DFT results

Rh4SnAs3 in Imm2 | r2SCAN | Rh 4d projected DOS at the Fermi level (states/eV per Rh atom) 0.43 | Sn 5s projected DOS at the Fermi level (states/eV per Sn atom) 0.036 | Sn 5p projected DOS at the Fermi level (states/eV per Sn atom) 0.27 | As 4s projected DOS at the Fermi level (states/eV per As atom) 0.039 | As 4p projected DOS at the Fermi level (states/eV per As atom) 0.20
Ru6Ta5Ti in Immm, No. 71 | r2SCAN | Ti 3d projected DOS at the Fermi level (states/eV per Ti atom) 0.43 | Ta 5d projected DOS at the Fermi level (states/eV per Ta atom) 0.80 | Ru 4d projected DOS at the Fermi level (states/eV per Ru atom) 0.60
Fe4Ti2HfAs4 in Pm, No. 6 | r2SCAN | Hf 5d projected DOS at the Fermi level (states/eV per Hf atom) 0.37 | Ti 3d projected DOS at the Fermi level (states/eV per Ti atom) 0.67 | Fe 3d projected DOS at the Fermi level (states/eV per Fe atom) 0.51 | As 4s projected DOS at the Fermi level (states/eV per As atom) 0.008 | As 4p projected DOS at the Fermi level (states/eV per As atom) 0.089
Ni2CoSc2 in Immm, No. 71 | r2SCAN | Sc 3d projected DOS at the Fermi level (states/eV per Sc atom) 0.65 | Co 3d projected DOS at the Fermi level (states/eV per Co atom) 0.51 | Ni 3d projected DOS at the Fermi level (states/eV per Ni atom) 0.28
RhIrPt2 in Pmm2 | r2SCAN | Rh 4d projected DOS at the Fermi level (states/eV per Rh atom) 1.51 | Ir 5d projected DOS at the Fermi level (states/eV per Ir atom) 1.35 | Pt 5d projected DOS at the Fermi level (states/eV per Pt atom) 1.01
InPdNiY in F-43m, No. 216 | r2SCAN | Y 4d projected DOS at the Fermi level (states/eV per Y atom) 0.55 | Ni 3d projected DOS at the Fermi level (states/eV per Ni atom) 0.66 | Pd 4d projected DOS at the Fermi level (states/eV per Pd atom) 0.23 | In 5s projected DOS at the Fermi level (states/eV per In atom) 0.043 | In 5p projected DOS at the Fermi level (states/eV per In atom) 0.53
Pt2Pd9Sb in P4/mmm, No. 123 | r2SCAN | Pd 4d projected DOS at the Fermi level (states/eV per Pd atom) 0.93 | Pt 5d projected DOS at the Fermi level (states/eV per Pt atom) 1.34 | Sb 5s projected DOS at the Fermi level (states/eV per Sb atom) 0.073 | Sb 5p projected DOS at the Fermi level (states/eV per Sb atom) 0.27
La5Pt2Bi in I4/mcm | r2SCAN | La 5d projected DOS at the Fermi level (states/eV per La atom) 0.95 | La 4f projected DOS at the Fermi level (states/eV per La atom) 0.11 | Pt 5d projected DOS at the Fermi level (states/eV per Pt atom) 0.14 | Bi 6s projected DOS at the Fermi level (states/eV per Bi atom) 0.030 | Bi 6p projected DOS at the Fermi level (states/eV per Bi atom) 0.20
HfTa8Nb2 in C2/m | r2SCAN | Hf 5d projected DOS at the Fermi level (states/eV per Hf atom) 1.23 | Ta 5d projected DOS at the Fermi level (states/eV per Ta atom) 1.12 | Nb 4d projected DOS at the Fermi level (states/eV per Nb atom) 1.12
Al2Mn in Cmcm, No. 63 | r2SCAN | Mn 3d projected DOS at the Fermi level (states/eV per Mn atom) 0.62 | Al 3p projected DOS at the Fermi level (states/eV per Al atom) 0.15
Ir4NiY5 in P4/mmm, No. 123 | r2SCAN | Y 4d projected DOS at the Fermi level (states/eV per Y atom) 0.27 | Ni 3d projected DOS at the Fermi level (states/eV per Ni atom) 0.54 | Ir 5d projected DOS at the Fermi level (states/eV per Ir atom) 0.41
CoSrSi2 in Cmcm, No. 63 | r2SCAN | Sr 4d projected DOS at the Fermi level (states/eV per Sr atom) 0.30 | Co 3d projected DOS at the Fermi level (states/eV per Co atom) 0.73 | Si 3p projected DOS at the Fermi level (states/eV per Si atom) 0.25
BeY4I5 in C2/m, No. 12 | r2SCAN+rVV10 | Y 4d projected DOS at the Fermi level (states/eV per Y atom) 0.68 | I 5p projected DOS at the Fermi level (states/eV per I atom) 0.027
In3Ni2Zr3 in P-62m, No. 189 | r2SCAN | Zr 4d projected DOS at the Fermi level (states/eV per Zr atom) 0.98 | Ni 3d projected DOS at the Fermi level (states/eV per Ni atom) 0.57 | In 5s projected DOS at the Fermi level (states/eV per In atom) 0.027 | In 5p projected DOS at the Fermi level (states/eV per In atom) 0.21
Sn2Pt2Y in P4/nmm, No. 129 | r2SCAN | Y 4d projected DOS at the Fermi level (states/eV per Y atom) 0.81 | Pt 5d projected DOS at the Fermi level (states/eV per Pt atom) 0.31 | Sn 5s projected DOS at the Fermi level (states/eV per Sn atom) 0.046 | Sn 5p projected DOS at the Fermi level (states/eV per Sn atom) 0.36
Ru4MgSi3 in P4/mmm, No. 123 | r2SCAN | Ru 4d projected DOS at the Fermi level (states/eV per Ru atom) 0.68 | Si 3p projected DOS at the Fermi level (states/eV per Si atom) 0.11
In2Ag5Mg2 in Amm2, No. 38 | r2SCAN | Ag 4d projected DOS at the Fermi level (states/eV per Ag atom) 0.026 | In 5s projected DOS at the Fermi level (states/eV per In atom) 0.050 | In 5p projected DOS at the Fermi level (states/eV per In atom) 0.33
Ir6RhCo in P4/mmm, No. 123 | r2SCAN | Co 3d projected DOS at the Fermi level (states/eV per Co atom) 0.72 | Rh 4d projected DOS at the Fermi level (states/eV per Rh atom) 0.75 | Ir 5d projected DOS at the Fermi level (states/eV per Ir atom) 0.73
La2SbP in P4/mmm, No. 123 | r2SCAN+rVV10 | La 5d projected DOS at the Fermi level (states/eV per La atom) 0.028 | La 4f projected DOS at the Fermi level (states/eV per La atom) 0.009 | Sb 5s projected DOS at the Fermi level (states/eV per Sb atom) 0.00 | Sb 5p projected DOS at the Fermi level (states/eV per Sb atom) 0.046 | P 3p projected DOS at the Fermi level (states/eV per P atom) 0.029
In3Au2PtY2Gd in Amm2, No. 38 | r2SCAN | In 5p projected DOS at the Fermi level (states/eV per In atom) 0.38
Ga9Ir2Sr3 in Immm, No. 71 | r2SCAN | Sr 4d projected DOS at the Fermi level (states/eV per Sr atom) 0.27 | Ir 5d projected DOS at the Fermi level (states/eV per Ir atom) 0.40 | Ga 4s projected DOS at the Fermi level (states/eV per Ga atom) 0.033 | Ga 4p projected DOS at the Fermi level (states/eV per Ga atom) 0.23
GaIr in C2/m, No. 12 | r2SCAN | Ir 5d projected DOS at the Fermi level (states/eV per Ir atom) 1.02 | Ga 4s projected DOS at the Fermi level (states/eV per Ga atom) 0.051 | Ga 4p projected DOS at the Fermi level (states/eV per Ga atom) 0.21
Pd6GaSb in P4/mmm | r2SCAN | Pd 4d projected DOS at the Fermi level (states/eV per Pd atom) 0.30 | Ga 4s projected DOS at the Fermi level (states/eV per Ga atom) 0.077 | Ga 4p projected DOS at the Fermi level (states/eV per Ga atom) 0.038 | Sb 5s projected DOS at the Fermi level (states/eV per Sb atom) 0.003 | Sb 5p projected DOS at the Fermi level (states/eV per Sb atom) 0.080
GaYb in Pm-3m, No. 221 | r2SCAN | Yb 5d projected DOS at the Fermi level (states/eV per Yb atom) 0.42 | Yb 4f projected DOS at the Fermi level (states/eV per Yb atom) 0.77 | Ga 4s projected DOS at the Fermi level (states/eV per Ga atom) 0.023 | Ga 4p projected DOS at the Fermi level (states/eV per Ga atom) 0.40
TaTe5 in Cmcm | r2SCAN+rVV10 | Ta 5d projected DOS at the Fermi level (states/eV per Ta atom) 0.79 | Te 5s projected DOS at the Fermi level (states/eV per Te atom) 0.019 | Te 5p projected DOS at the Fermi level (states/eV per Te atom) 0.37
Zr3Sc5 in Pmn21, No. 31 | r2SCAN | Sc 3d projected DOS at the Fermi level (states/eV per Sc atom) 1.03 | Zr 4d projected DOS at the Fermi level (states/eV per Zr atom) 1.12
NiSbO2 in R-3m | r2SCAN+U | Ni 3d projected DOS at the Fermi level (states/eV per Ni atom) 0.061 | Sb 5s projected DOS at the Fermi level (states/eV per Sb atom) 0.16 | Sb 5p projected DOS at the Fermi level (states/eV per Sb atom) 0.18 | O 2p projected DOS at the Fermi level (states/eV per O atom) 0.18
La2RuPt3As4 in P-4m2 | r2SCAN | La 5d projected DOS at the Fermi level (states/eV per La atom) 0.24 | La 4f projected DOS at the Fermi level (states/eV per La atom) 0.045 | Ru 4d projected DOS at the Fermi level (states/eV per Ru atom) 0.70 | Pt 5d projected DOS at the Fermi level (states/eV per Pt atom) 0.17 | As 4s projected DOS at the Fermi level (states/eV per As atom) 0.024 | As 4p projected DOS at the Fermi level (states/eV per As atom) 0.15
ZnCu5BaP2 in P4/mmm, No. 123 | r2SCAN | Ba 5d projected DOS at the Fermi level (states/eV per Ba atom) 0.18 | Cu 3d projected DOS at the Fermi level (states/eV per Cu atom) 0.076 | Zn 3d projected DOS at the Fermi level (states/eV per Zn atom) 0.002 | P 3p projected DOS at the Fermi level (states/eV per P atom) 0.25
PaCe6O12 in R-3, No. 148 | r2SCAN+U | Ce 5d projected DOS at the Fermi level (states/eV per Ce atom) 0.017 | Ce 4f projected DOS at the Fermi level (states/eV per Ce atom) 2.97 | Pa 6d projected DOS at the Fermi level (states/eV per Pa atom) 0.027 | Pa 5f projected DOS at the Fermi level (states/eV per Pa atom) 0.068 | O 2p projected DOS at the Fermi level (states/eV per O atom) 0.016
AgCu7 in C2/m, No. 12 | r2SCAN | Cu 3d projected DOS at the Fermi level (states/eV per Cu atom) 0.089 | Ag 4d projected DOS at the Fermi level (states/eV per Ag atom) 0.053
SnMgLa2N in P4/mmm, No. 123 | r2SCAN | La 5d projected DOS at the Fermi level (states/eV per La atom) 0.70 | La 4f projected DOS at the Fermi level (states/eV per La atom) 0.12 | Sn 5s projected DOS at the Fermi level (states/eV per Sn atom) 0.025 | Sn 5p projected DOS at the Fermi level (states/eV per Sn atom) 0.25 | N 2p projected DOS at the Fermi level (states/eV per N atom) 0.11